Simulation summary

SnSi4CGe4 (R3m)
functional: PET-MAD-S 1.6 (machine-learned potential)
lowest optical phonon at the zone centre (negative if imaginary): 45.85 cm⁻¹

HfSiC2 (P63mc, no. 186)
functional: DFT-PBE
lowest optical phonon at the zone centre (negative if imaginary): 46.81 cm⁻¹

Al2PAs (R3m)
functional: DFT-PBE
lowest optical phonon at the zone centre (negative if imaginary): 90.37 cm⁻¹
mean electronic relative permittivity: 8.763
long-wavelength refractive index (mean over directions): 2.960
birefringence (extraordinary less ordinary index): 0.000

alpha-quartz SiO2 (P3221, no. 154), biaxial ε_∥ = -1%, (0001) plane
functional: PET-MAD-S 1.6 (machine-learned potential)
lowest optical phonon at the zone centre (negative if imaginary): 129.5 cm⁻¹

Pb2BiNbO6 (Pmm2)
functional: SevenNet-0 (machine-learned potential)
lowest optical phonon at the zone centre (negative if imaginary): -120.4 cm⁻¹

rock-salt ScN (Fm-3m, no. 225), biaxial ε_∥ = +3%, (001) plane
functional: SevenNet-0 (machine-learned potential)
lowest optical phonon at the zone centre (negative if imaginary): 171.2 cm⁻¹

ordered Na0.6Li0.4Cl (C2/m, no. 12)
functional: PET-OMat-S (machine-learned potential)
lowest optical phonon at the zone centre (negative if imaginary): -55.77 cm⁻¹

TaCu (P-6m2)
functional: MACE-MPA-0 (machine-learned potential)
lowest optical phonon at the zone centre (negative if imaginary): 69.43 cm⁻¹

hexagonal-diamond Ge (P63/mmc), +2.4% uniaxial strain along [11-20], other dimensions held
functional: DFT-PBEsol
lowest optical phonon at the zone centre (negative if imaginary): 49.49 cm⁻¹

2H-ZnS
functional: DFT-PBEsol
lowest optical phonon at the zone centre (negative if imaginary): 65.13 cm⁻¹

YCl3, sheet, -0.75% biaxial strain in its plane
functional: DFT-PBE
lowest optical phonon at the zone centre (negative if imaginary): 53.60 cm⁻¹

Pt2Al3 (P-3m1, no. 164), with the lattice vectors of Pt2Ga3
functional: DFT-PBE
lowest optical phonon at the zone centre (negative if imaginary): 91.94 cm⁻¹

O'3-NaNiO2
functional: PBE+U
lowest optical phonon at the zone centre (negative if imaginary): 188.9 cm⁻¹

ordered AlIn0.5Ga0.5O3 (R3, no. 146)
functional: DFT-PBEsol
lowest optical phonon at the zone centre (negative if imaginary): 164.8 cm⁻¹
mean electronic relative permittivity: 3.952
long-wavelength refractive index (mean over directions): 1.988
birefringence (extraordinary less ordinary index): -0.045

sudburyite (PdSb), biaxial ε_∥ = +4.5%, (10-10) plane
functional: MACE-MPA-0 (machine-learned potential)
lowest optical phonon at the zone centre (negative if imaginary): 63.17 cm⁻¹

BSb, isolated sheet
functional: PBE+D3(BJ)
lowest optical phonon at the zone centre (negative if imaginary): 99.52 cm⁻¹

ordered Ga0.5Al0.5 (R-3m, no. 166), biaxial ε_∥ = -3%, (0001) plane
functional: PBE+D4
remark: doubtful: the k-mesh, or the interpolation on it, may be too coarse
lowest optical phonon at the zone centre (negative if imaginary): 73.10 cm⁻¹

Cd3Al2O6 (R3m)
functional: SevenNet-0 (machine-learned potential)
lowest optical phonon at the zone centre (negative if imaginary): 28.87 cm⁻¹

B2 NiMn (Pm-3m), +2% biaxial strain in the (001) plane, other dimensions held
functional: DFT-PBE
lowest optical phonon at the zone centre (negative if imaginary): 221.3 cm⁻¹

rutile SnO2, +2% biaxial (110) strain at constant perpendicular cell length
functional: AM05
lowest optical phonon at the zone centre (negative if imaginary): 130.5 cm⁻¹

Hg2Zn4Se3Te3 (P3m1, no. 156)
functional: DFT-PBEsol
lowest optical phonon at the zone centre (negative if imaginary): 18.97 cm⁻¹

Si2GeN4 (P21/m, no. 11), +2% uniaxial deformation along [010], cell otherwise fixed
functional: GFN1-xTB (tight binding)
lowest optical phonon at the zone centre (negative if imaginary): 111.0 cm⁻¹

hcp Ru (P63/mmc), at 6 GPa
functional: DFT-PBEsol
lowest optical phonon at the zone centre (negative if imaginary): 201.1 cm⁻¹

ordered Hg1.5Zn1.5Ga (Amm2, no. 38)
functional: MACE-MPA-0 (machine-learned potential)
lowest optical phonon at the zone centre (negative if imaginary): -29.47 cm⁻¹